A (101̄0) slab of hexagonal Zr₃AlN₂ [P6₃/mmc] (terminated by 0.5 Al (out of AlZr), with Zr (out of ZrN), N (out of ZrN), Al₀.₅Zr (out of AlZr) and ZrN beneath) was studied in r2SCAN, where its scalar surface stress ½ Tr f (positive if tensile) equals 1.7 N/m. Within r2SCAN, a (001) slab of triclinic BiAg₆F₁₂ [P1̄] (F-terminated, with Ag and F beneath) is found to have a scalar surface stress ½ Tr f (positive if tensile) of -0.7 N/m. Within r2SCAN, a (100) slab of tetragonal Sn₂Au₂Ba [P4/nmm] (Sn2Au2Ba-terminated, with Sn2Au2Ba beneath) is found to have a scalar surface stress ½ Tr f (positive if tensile) of 1.5 N/m. The (010) surface of Mg2Cu [Fddd] (ending in half a plane of Mg2Cu2 over Mg) was studied in r2SCAN, where its scalar surface stress ½ Tr f (positive if tensile) equals 0.7 N/m. A (100) slab of orthorhombic GaPdLa [Pnma] (La-terminated, with Ga beneath) was studied in r2SCAN, where its scalar surface stress ½ Tr f (positive if tensile) equals 1.1 N/m. Within r2SCAN, the (100) surface of A15 Ta3Au [Pm-3n] (ending in half a plane of Ta over Ta2Au) is found to have a scalar surface stress ½ Tr f (positive if tensile) of 2.7 N/m. Within r²SCAN+rVV10, a (110) slab of orthorhombic SiTe₂ [Ibam] (Te-terminated, with Te and 2 Si beneath) is found to have a scalar surface stress ½ Tr f (positive if tensile) of -0.1 N/m. A (010) slab of orthorhombic AlBiO₄ [Cmmm] (O-terminated, with BiAlO₂ beneath) was studied in r2SCAN, where its scalar surface stress ½ Tr f (positive if tensile) equals 2.4 N/m.